{"formula": "single gas-phase pair of neutral Ir atoms", "case": "different orbitals for different spins, lowest state found", "xc": "scalar-relativistic CCSD(T)", "remark": "unlike r2SCAN's", "net number of unpaired electrons at 1.8 Å": 0.00}
{"formula": "vacant N site near the boundary between Al2O3 and Al0.25Ga0.75N(0001)", "case": "Ga-face (0001) Al0.25Ga0.75N against Al2O3, interface 1, 4.0 Å into the Al0.25Ga0.75N, local environment 2 Al + 2 Ga", "xc": "HSE06 hybrid DFT", "remark": "one site in one model; a metastable level; this method missed its lab check", "vertical transition level relative to the valence band maximum of Al0.25Ga0.75N, q = +3 → +2 [eV]": 1.71, "relaxation energy after the vertical transition from charge +3 to +2 [eV]": 1.10, "vertical transition level relative to the valence band maximum of Al0.25Ga0.75N, q = +2 → +3 [eV]": -0.38, "relaxation energy after the vertical transition from charge +2 to +3 [eV]": 0.99, "configuration coordinate displacement ΔQ for the +3/+2 transition [amu^½ Å]": 3.5}